Simulation summary

Formula  Symmetry  Case  Theory  Remark  Calculated band gap [eV]  lab value
ordered AlP0.2As0.8  R-3m, no. 166  -  HSE06  -  0.0  -
ZrNiGe  P4/nmm  at 5 GPa  PBEsol  -  0.0  -
In2Ga4PSb5  P3m1  -  HSE06  -  0.0  -
Ni3Pt2Ag  Cm  on the lattice of Ru3Pt2Ag  PBEsol  -  0.0  -
Co2ZrSi2  I4/mmm, no. 139  -  WC  -  0.0  -
Sr2IrH5  I4mm  -  PBE0  -  1.9  -
Ge3TeS3Se2  P3m1, no. 156  -  HSE06+D3(BJ)  -  0.0  -
A15 Ta3Sn  -  -1% biaxial strain in the (110) plane  r²SCAN  -  0.0  unstrained Ta3Sn (A15, Pm-3n): band gap 0 eV (a metal, no gap)
C14H14Cl2CdN2O  P-1, no. 2  -  DD-PBE0  -  4.0  -
CuCdHgGaTe4  I-4, no. 82  -  HSE06  -  0.9  -
LuHBrI  P-3m1, no. 164  P-3m1 order with 15% unlike pairs  LDA  -  2.7  -
PbCd2SnTe4  Pmmm, no. 47  -  HSE12s  -  0.0  -
SrHfTeO6  P312  -  HSE06  -  4.7  -
WMnFeAl  F-43m, no. 216  -  PBEsol  -  0.0  -
CsCrSO6  P312, no. 149  spins 120° spiral  PBEsol+U  -  0.8  -
SrIn4As2  C2/m, no. 12  -  PBEsol  -  0.0  -
Ba4SnGe3O12  P1  +1% biaxial strain in the (001) plane  r2SCAN0  -  5.7  -
Hf3ZrS7Se  P3m1, no. 156  -  B3PW91  -  1.6  -
thoreaulite (Ta2SnO6)  -  -  DD-RSH-CAM  -  3.6  -
Y2Ni2O7  Fd-3m, no. 227  -  mBJ  -  1.4  -
B8 beryllium telluride  -  -  HSE03  -  0.0  BeTe (zinc blende, F-43m): band gap 2.8 eV (300 K, indirect, optical reflection)
Rb4ZnCdGeSn  Cm  Cm order with 100% unlike pairs  r²SCAN  -  0.5  -
Mg3Zn3S2Se4  P3m1, no. 156  -  RS-DDH  -  3.0  -
C4H4GaI3N2  P-1, no. 2  +1.6% biaxial strain in the (001) plane, other dimensions held  r2SCAN+D3(BJ)  -  2.5  -
Y2C3N6  R-3c, no. 167  -  HSE06  -  5.3  -
Al4CO4 (aluminum tetraoxycarbide)  Cmc21, no. 36  +1% uniaxial strain along [001]  r2SCAN+D4  -  4.3  -
KAgC2  P42/mmc  -  HSE06  doubtful: two programs disagree under PBEsol  3.6  -
Rb2TaBr2I4  I4/mmm, no. 139  -  HSE06  doubtful: a missing or small moment may come from starting with too little spin, or none  0.0  -
C32H26P2O4  P-1, no. 2  -  r2SCAN+D3(BJ)  -  1.3  -
Sr2CrTaO6  P4/mcc  -  evGW0@r2SCAN  not the ground state  2.9  -
Pb3CdSe4  I4/mmm  -  M06-SX  -  0.7  -
CaCuAsF  P4/nmm, no. 129  -  r2SCAN+D3(BJ)  -  0.0  -